AuPd2NiSn2 (#156)
functional: r2SCAN
volume: 16.6 Å³/atom